{"formula": "monoclinic Bi1 S2 Sb1 Te1", "sg": "Cm, #8", "xc": "r2SCAN+D3(BJ)", "remark": "doubtful: the cell and its end members may not have kept one structure", "enthalpy of mixing ΔH_mix from the R3m end members Bi2S2Te and Sb2S2Te [meV atom⁻¹]": -0.325}